{"formula": "CoPd2NiSi4", "sg": "Pm", "xc": "DFT-PBEsol", "formation enthalpy [eV atom⁻¹]": -0.60}
{"formula": "ScSiGe", "sg": "Cmcm", "xc": "PET-MAD-S 1.6 (machine-learned potential)", "bulk modulus K [GPa]": 85}